Calculated properties

With r²SCAN+DMFT at 600 K, we obtain for Ruddlesden–Popper Sr3V2O7 (double counting: following, kelvin: 600) a magnetic ions' share of the states at the poorer edge of the gap by DMFT, taken as 0 if there is no gap or a wide band sets it of 0.00 %.